{"compound": "bare Cu(111)", "system": "(cyclopentadienyl)tris(dimethylamido)hafnium adsorbed on a full inhibitor layer of butylamine (bound by BuNH2 → C4H10N* + ½ H2; 6.1 per nm²), less one molecule per cell,, 1.48 nm² cell", "method": "r²SCAN+rVV10", "shortest distance from the molecule's H to an inhibitor's H [Å]": 2.19, "height of the precursor's Hf above the undisturbed layer's top heavy atom [Å]": 3.4, "net Bader charge of the adsorbed molecule [e]": 0.00}
{"compound": "bare Ru(0001) slab", "system": "tetrakis(ethylmethylamido)hafnium adsorbed on a full inhibitor layer of ethanol (bound by EtOH → C2H5O* + ½ H2; 5.7 per nm²), surface cell area 1.57 nm²", "method": "r²SCAN+rVV10", "shortest distance from the molecule's H to an inhibitor's H [Å]": 2.08, "height of the precursor's Hf above the undisturbed layer's top heavy atom [Å]": 3.8, "net Bader charge of the adsorbed molecule [e]": 0.01}
{"compound": "a-Al₂O₃ (7.2 OH/nm²)", "system": "tetrakis(dimethylamido)molybdenum adsorbed on a full inhibitor layer of acetylacetone (enol) (bound by Hacac + OH* → C5H7O2* + H2O; 3.6 per nm²), surface cell area 1.11 nm²", "method": "r²SCAN+rVV10", "remark": "one patch of a glass that a learned potential made; the slab has a lower form", "shortest distance from the molecule's H to an inhibitor's H [Å]": 2.20, "height of the precursor's Mo above the undisturbed layer's top heavy atom [Å]": 3.1, "net Bader charge of the adsorbed molecule [e]": 0.00}
{"compound": "a-SiO₂ (4.1 OH/nm²)", "system": "bis(ethylcyclopentadienyl)ruthenium adsorbed on a full inhibitor layer of dichlorodimethylsilane (bound by SiMe2Cl2 + H* → SiC2H6Cl* + HCl; 2.8 per nm²), surface cell area 1.45 nm²", "method": "r²SCAN+rVV10", "remark": "one patch of a glass that a learned potential made; the slab has a lower form", "shortest distance from the molecule's H to an inhibitor's H [Å]": 2.18, "height of the precursor's Ru above the undisturbed layer's top heavy atom [Å]": 2.0, "net Bader charge of the adsorbed molecule [e]": 0.00}
{"compound": "bare Mo(110) slab", "system": "bis(tert-butylimido)bis(dimethylamido)molybdenum adsorbed on a full inhibitor layer of pyridine (bound by pyridine → C5H4N* + ½ H2; 4.6 per nm²), less one molecule per cell,, surface cell area 1.54 nm²", "method": "r²SCAN+rVV10", "remark": "its electronic state is in doubt", "shortest distance from the molecule's H to an inhibitor's H [Å]": 2.25, "height of the precursor's Mo above the undisturbed layer's top heavy atom [Å]": 4.1, "net Bader charge of the adsorbed molecule [e]": 0.01}
{"compound": "clean TiN(100)", "system": "bis(tert-butylimido)bis(dimethylamido)molybdenum adsorbed on a full inhibitor layer of acetylacetone (enol) (bound by Hacac → C5H7O2* + ½ H2; 3.4 per nm²), surface cell area 1.78 nm²", "method": "r²SCAN+rVV10", "remark": "its electronic state is in doubt", "shortest distance from the molecule's H to an inhibitor's H [Å]": 2.22, "height of the precursor's Mo above the undisturbed layer's top heavy atom [Å]": 4.0, "net Bader charge of the adsorbed molecule [e]": 0.01}
{"compound": "amorphous HfO2 with 6.7 OH per nm²", "system": "tetrakis(ethylmethylamido)hafnium adsorbed on a full inhibitor layer of acetylacetone (enol) (bound by Hacac + OH* → C5H7O2* + H2O; 3.3 per nm²), 1.19 nm² cell", "method": "r²SCAN+rVV10", "remark": "crowded by its periodic images; one patch of a glass that a learned potential made", "shortest distance from the molecule's H to an inhibitor's H [Å]": 2.29, "height of the precursor's Hf above the undisturbed layer's top heavy atom [Å]": 3.4, "net Bader charge of the adsorbed molecule [e]": 0.00}
{"compound": "bare W(110) slab", "system": "tetrakis(dimethylamido)hafnium adsorbed on a full inhibitor layer of trimethoxy(propyl)silane (bound by Si(nPr)(OMe)3 → SiC5H13O2* + CH2O* + ½ H2; 2.0 per nm²), surface cell area 1.48 nm²", "method": "r²SCAN+rVV10", "remark": "the inhibitors move aside, over an unknown barrier", "shortest distance from the molecule's H to an inhibitor's H [Å]": 2.02, "height of the precursor's Hf above the undisturbed layer's top heavy atom [Å]": 1.0, "net Bader charge of the adsorbed molecule [e]": 0.01}
{"compound": "model native oxide of Cu: Cu₂O(100), bridging OH coverage 5.6 per nm²", "system": "tetrakis(dimethylamido)hafnium adsorbed on a full inhibitor layer of butylphosphonic acid (bound by BuPO3H2 + OH* → PC4H10O3* + H2O; 5.6 per nm²), surface cell area 1.43 nm²", "method": "r²SCAN+rVV10", "shortest distance from the molecule's H to an inhibitor's H [Å]": 2.24, "height of the precursor's Hf above the undisturbed layer's top heavy atom [Å]": 4.1, "net Bader charge of the adsorbed molecule [e]": 0.01}